## Si(OSiH₃)(SiH₃)₂-H + OH⁻ (Si-H cleavage in water, Si native oxide cluster model), with 3 extra explicit water molecules and 1 M etchant, via an associative route
ωB97M-V/SMD//B3LYP-D4 results
remark: this method missed its lab check; the change with temperature is unreliable; rough, as its top isn't a saddle
ΔG‡ at 80 °C (maximum rise in G from the reactants or any prior minimum): 47.4 kJ mol⁻¹
log10 of the reaction rate per bond in 1/s from the Eyring equation at 80 °C with 1 M etchant: 5.9

## Si–O bond cleavage in Si(OSiH₃)F₂-OSiH₃ (a cluster model of SiO₂) by F⁻ in aqueous solution, with 3 extra explicit water molecules and 1 M etchant, via an associative route
ωB97M-V/SMD//B3LYP-D4 results
remark: this method missed its lab check; the change with temperature is unreliable
ΔG‡ at 80 °C (maximum rise in G from the reactants or any prior minimum): 62.4 kJ mol⁻¹
log10 of the reaction rate per bond in 1/s from the Eyring equation at 80 °C with 1 M etchant: 3.6

## Si–Si bond rupture in aqueous medium with OH⁻ as the etching species (silicon represented by the cluster Si(OH)₂F–SiH₃), with 3 extra explicit water molecules and 1 M etchant, via an associative route
ωB97M-V/SMD//B3LYP-D4 results
remark: this method missed its lab check; the change with temperature is unreliable
ΔG‡ at 80 °C (maximum rise in G from the reactants or any prior minimum): 47.7 kJ mol⁻¹
log10 of the reaction rate per bond in 1/s from the Eyring equation at 80 °C with 1 M etchant: 5.8

## the aqueous cleavage of the Si-O bond of Si(OH)3-OSiH3 (a cluster model of SiO2) by HF, no further explicit waters, etchant at 1 mol/L, associative path
ωB97M-V/SMD//B3LYP-D4 results
remark: this method missed its lab check; the change with temperature is unreliable
ΔG‡ at 80 °C (maximum rise in G from the reactants or any prior minimum): 103.2 kJ mol⁻¹
log10 of the reaction rate per bond in 1/s from the Eyring equation at 80 °C with 1 M etchant: -2.4

## the aqueous cleavage of the Si-N bond of Si(NH2)2(OH)-NHSiH3 (a cluster model of silicon nitride) by water (helped by acetic acid), 3 further explicit waters, etchant at 1 mol/L, associative path
ωB97M-V/SMD//B3LYP-D4 results
remark: this method missed its lab check; the change with temperature is unreliable; probably overstates the barrier, as another protonated group would leave first; ωB97M-V's Si-N barriers are far below those from measured etch rates
ΔG‡ at 80 °C (maximum rise in G from the reactants or any prior minimum): 43.8 kJ mol⁻¹
log10 of the reaction rate per bond in 1/s from the Eyring equation at 80 °C with 1 M etchant: 6.4

## hydrolytic Si–N scission by the acid H₃O⁺(aq) in a SiF₃-NHSiH₃ cluster representing silicon nitride, with 3 extra explicit water molecules and 1 M etchant, via an associative route
ωB97M-V/SMD//B3LYP-D4 results
remark: this method missed its lab check; the change with temperature is unreliable; probably too high, as the hydronium must stay beside the bond; ωB97M-V's Si-N barriers are far below those from measured etch rates
ΔG‡ at 80 °C (maximum rise in G from the reactants or any prior minimum): 64.6 kJ mol⁻¹
log10 of the reaction rate per bond in 1/s from the Eyring equation at 80 °C with 1 M etchant: 3.3
ΔG‡ at 160 °C (maximum rise in G from the reactants or any prior minimum): 81.3 kJ mol⁻¹
log10 of the reaction rate per bond in 1/s from the Eyring equation at 160 °C with 1 M etchant: 3.1

## hydrolysis of the V–O bond in the V₂O₅ cluster model VO(OH)₂-OVO(OH)₂ by H2O in aqueous solution, 3 extra explicit H2O, pure water, hydrolysis reaction
ωB97M-V/SMD//B3LYP-D4 results
remark: this method missed its lab check; the change with temperature is unreliable; the metal has fewer neighbors than in many solids, so may react far more easily than its film; the metal may hold too few waters; ωB97M-V's barriers on metals are below measured ones; forms with a further bridge, which can be much lower, were left out
ΔG‡ at 80 °C (maximum rise in G from the reactants or any prior minimum): 78.9 kJ mol⁻¹
common logarithm of the transition-state theory (TST) rate per bond per second in pure water at 80 °C: 1.2
ΔG‡ at 160 °C (maximum rise in G from the reactants or any prior minimum): 96.0 kJ mol⁻¹
common logarithm of the transition-state theory (TST) rate per bond per second in pure water at 160 °C: 1.4

## the aqueous cleavage of the Si-N bond of Si(NH2)3-NH2 (a cluster model of silicon nitride) by water (helped by NH4⁺), 3 further explicit waters, etchant at 1 mol/L, associative path
ωB97M-V/SMD//B3LYP-D4 results
remark: this method missed its lab check; the change with temperature is unreliable; ωB97M-V's Si-N barriers are far below those from measured etch rates
ΔG‡ at 80 °C (maximum rise in G from the reactants or any prior minimum): 52.3 kJ mol⁻¹
log10 of the reaction rate per bond in 1/s from the Eyring equation at 80 °C with 1 M etchant: 5.1

## cleavage of the Si-N bond in SiH(NH₂)₂-NHSiH₃ (a model cluster for hydrogen-rich silicon nitride or polysilazane) by aqueous H₃PO₄, with 3 extra explicit water molecules and 1 M etchant, via an associative route
ωB97M-V/SMD//B3LYP-D4 results
remark: this method missed its lab check; the change with temperature is unreliable; probably overstates the barrier, as another protonated group would leave first; ωB97M-V's Si-N barriers are far below those from measured etch rates
ΔG‡ at 80 °C (maximum rise in G from the reactants or any prior minimum): 24.7 kJ mol⁻¹
log10 of the reaction rate per bond in 1/s from the Eyring equation at 80 °C with 1 M etchant: 9.2
ΔG‡ at 160 °C (maximum rise in G from the reactants or any prior minimum): 34.4 kJ mol⁻¹
log10 of the reaction rate per bond in 1/s from the Eyring equation at 160 °C with 1 M etchant: 8.8

## Si-O bond breaking by HF + H₃O⁺ (aqueous, SiO_xN_y cluster model Si(NHSiH₃)₂(OH)-OSiH₃), associative route in 1 M pre-associated etchant with 3 extra explicit solvent waters
ωB97M-V/SMD//B3LYP-D4 results
remark: this method missed its lab check; the change with temperature is unreliable
ΔG‡ at 80 °C (maximum rise in G from the reactants or any prior minimum): 40.9 kJ mol⁻¹
log10(k_Eyring/s⁻¹) per bond at 80 °C with 1 mol/L pre-associated etchant: 6.8

## aqueous Si–N bond cleavage in Si(OH)₃-NH₂ (Si3N4 cluster model) by H2O with the assistance of NH₃, with 3 extra explicit water molecules and 1 M etchant, via an associative route
ωB97M-V/SMD//B3LYP-D4 results
remark: this method missed its lab check; the change with temperature is unreliable; ωB97M-V's Si-N barriers are far below those from measured etch rates
ΔG‡ at 80 °C (maximum rise in G from the reactants or any prior minimum): 54.2 kJ mol⁻¹
log10 of the reaction rate per bond in 1/s from the Eyring equation at 80 °C with 1 M etchant: 4.8

## aqueous cleavage of the Ti-O bond of Ti(OH)3-OSi(OH)3 (a cluster model of a silicate of Ti) by water, 3 extra explicit H2O, pure water, hydrolysis reaction
ωB97M-V/SMD//B3LYP-D4 results
remark: this method missed its lab check; the change with temperature is unreliable; the metal has fewer neighbors than in many solids, so may react far more easily than its film; the metal may hold too few waters; ωB97M-V's barriers on metals are below measured ones; forms with a further bridge, which can be much lower, were left out
ΔG‡ at 80 °C (maximum rise in G from the reactants or any prior minimum): 41.2 kJ mol⁻¹
common logarithm of the transition-state theory (TST) rate per bond per second in pure water at 80 °C: 6.8
ΔG‡ at 160 °C (maximum rise in G from the reactants or any prior minimum): 56.7 kJ mol⁻¹
common logarithm of the transition-state theory (TST) rate per bond per second in pure water at 160 °C: 6.1

## the aqueous cleavage of the Si-N bond of Si(OH)2F-NHSiH3 (a cluster model of silicon nitride) by HF, 3 further explicit waters, etchant at 1 mol/L, associative path
ωB97M-V/SMD//B3LYP-D4 results
remark: this method missed its lab check; the change with temperature is unreliable; ωB97M-V's Si-N barriers are far below those from measured etch rates
ΔG‡ at 80 °C (maximum rise in G from the reactants or any prior minimum): 51.5 kJ mol⁻¹
log10 of the reaction rate per bond in 1/s from the Eyring equation at 80 °C with 1 M etchant: 5.2

## the aqueous cleavage of the Ge-O bond of GeF3-OGe(OH)3 (a cluster model of GeO2) by HF2⁻, 3 further explicit waters, etchant at 1 mol/L, associative path
ωB97M-V/SMD//B3LYP-D4 results
remark: this method missed its lab check; the change with temperature is unreliable
Gibbs free energy of activation ΔG‡ at 80 °C for the greatest climb from the reactants or any previously reached minimum (whether or not on the path): 48.0 kJ mol⁻¹
log10 of the reaction rate per bond in 1/s from the Eyring equation at 80 °C with 1 M etchant: 5.8

## aqueous PO(OH)₂-OSi(OH)₃ + HF₂⁻ reaction (P–O cleavage, cluster model of phosphosilicate glass), with 3 extra explicit water molecules and 1 M etchant, via an associative route
ωB97M-V/SMD//B3LYP-D4 results
remark: this method missed its lab check; the change with temperature is unreliable
ΔG‡ at 80 °C (maximum rise in G from the reactants or any prior minimum): 101.2 kJ mol⁻¹
log10 of the reaction rate per bond in 1/s from the Eyring equation at 80 °C with 1 M etchant: -2.1

## aqueous Si(OH)₃-OSiF₃ + HF + H₃O⁺ reaction (Si–O cleavage, SiO₂ cluster model), associative route in 1 M pre-associated etchant with 3 extra explicit solvent waters
ωB97M-V/SMD//B3LYP-D4 results
remark: this method missed its lab check; the change with temperature is unreliable
ΔG‡ at 80 °C (maximum rise in G from the reactants or any prior minimum): 58.4 kJ mol⁻¹
log10(k_Eyring/s⁻¹) per bond at 80 °C with 1 mol/L pre-associated etchant: 4.2

## HF-induced Ge–H bond breaking in the SiGe model cluster GeH(SiH₃)(OH)–H in water, with 3 extra explicit water molecules and 1 M etchant, via an associative route
ωB97M-V/SMD//B3LYP-D4 results
remark: this method missed its lab check; the change with temperature is unreliable; ωB97M-V's barriers for Ge and SiGe are far above those from measured etch rates
ΔG‡ at 80 °C (maximum rise in G from the reactants or any prior minimum): 137.9 kJ mol⁻¹
log10 of the reaction rate per bond in 1/s from the Eyring equation at 80 °C with 1 M etchant: -7.5

## aqueous oxidation of the Si-Si bond of Si(GeH3)2(OH)-SiH3 (a cluster model of SiGe) by peracetic acid, stepwise oxidation mechanism, 3 additional explicit waters, etchant concentration 1 mol/L
ωB97M-V/SMD//B3LYP-D4 results
remark: this method missed its lab check; the change with temperature is unreliable
ΔG‡ at 80 °C (maximum rise in G from the reactants or any prior minimum): 102.3 kJ mol⁻¹
log10 of the reaction rate per bond in 1/s from the Eyring equation at 80 °C with 1 M etchant: -2.3

## cleavage of the In–N bond by HBr in water for the In(OH)₂(H₂O)-NH₂ cluster model of InN, 3 additional explicit water molecules, 1 M preassociated etchant, incoming ligand binds to the metal first
ωB97M-V/SMD//B3LYP-D4 results
remark: this method missed its lab check; the change with temperature is unreliable; the metal has fewer neighbors than in many solids, so may react far more easily than its film; the metal may hold too few waters; ωB97M-V's barriers on metals are below measured ones
ΔG‡ at 80 °C (maximum rise in G from the reactants or any prior minimum): 39.9 kJ mol⁻¹
log10(k_Eyring/s⁻¹) per bond at 80 °C with 1 mol/L pre-associated etchant: 7.0

## the aqueous cleavage of the Y-O bond of Y(OH)2(H2O)-OSi(OH)3 (a cluster model of a silicate of Y) by H2O2 (keeping its O-O bond), 3 further explicit waters, etchant at 1 mol/L, a path on which the metal first binds the new group
ωB97M-V/SMD//B3LYP-D4 results
remark: this method missed its lab check; the change with temperature is unreliable; the metal has fewer neighbors than in many solids, so may react far more easily than its film; the metal may hold too few waters; ωB97M-V's barriers on metals are below measured ones; forms with a further bridge, which can be much lower, were left out
Gibbs free energy of activation ΔG‡ at 80 °C for the greatest climb from the reactants or any previously reached minimum (whether or not on the path): 54.8 kJ mol⁻¹
log10 of the reaction rate per bond in 1/s from the Eyring equation at 80 °C with 1 M etchant: 4.8

## the aqueous cleavage of the Si-Si bond of SiH2(OH)-SiF3 (a cluster model of silicon) by water, 3 further explicit waters, in pure water, associative path
ωB97M-V/SMD//B3LYP-D4 results
remark: this method missed its lab check; the change with temperature is unreliable
ΔG‡ at 80 °C (maximum rise in G from the reactants or any prior minimum): 58.1 kJ mol⁻¹
common logarithm of the transition-state theory (TST) rate per bond per second in pure water at 80 °C: 4.3
ΔG‡ at 160 °C (maximum rise in G from the reactants or any prior minimum): 71.1 kJ mol⁻¹
common logarithm of the transition-state theory (TST) rate per bond per second in pure water at 160 °C: 4.4

## the aqueous cleavage of the Si-Cl bond of SiH2(SiH3)-Cl (a cluster model of silicon after a halogen's etch) by water (helped by HF), 3 further explicit waters, etchant at 1 mol/L, associative path
ωB97M-V/SMD//B3LYP-D4 results
remark: this method missed its lab check; the change with temperature is unreliable; rough, as its top isn't a saddle
ΔG‡ at 80 °C (maximum rise in G from the reactants or any prior minimum): 42.0 kJ mol⁻¹
log10 of the reaction rate per bond in 1/s from the Eyring equation at 80 °C with 1 M etchant: 6.6

## aqueous GeH(OH)₂-SiH₃ + OH⁻ reaction (Ge–Si cleavage, SiGe cluster model), with 3 extra explicit water molecules and 1 M etchant, via an associative route
ωB97M-V/SMD//B3LYP-D4 results
remark: this method missed its lab check; the change with temperature is unreliable; ωB97M-V's barriers for Ge and SiGe are far above those from measured etch rates
ΔG‡ at 80 °C (maximum rise in G from the reactants or any prior minimum): 89.8 kJ mol⁻¹
log10 of the reaction rate per bond in 1/s from the Eyring equation at 80 °C with 1 M etchant: -0.4

## aqueous oxidation of the Ge-Ge bond of GeH2(GeH3)-GeH3 (a cluster model of germanium) by peracetic acid with HF, one-step oxidation mechanism, with 3 additional explicit waters, etchant as a preformed complex at 1 M
ωB97M-V/SMD//B3LYP-D4 results
remark: this method missed its lab check; the change with temperature is unreliable; B3LYP-D4 and ωB97M-V disagree, so the saddle may be misplaced; probably too high, as this functional overestimates saddles with a long O-O bond; ωB97M-V's barriers for Ge and SiGe are far above those from measured etch rates
ΔG‡ at 80 °C (maximum rise in G from the reactants or any prior minimum): 163.8 kJ mol⁻¹
log10(k_Eyring/s⁻¹) per bond at 80 °C with 1 mol/L pre-associated etchant: -11.4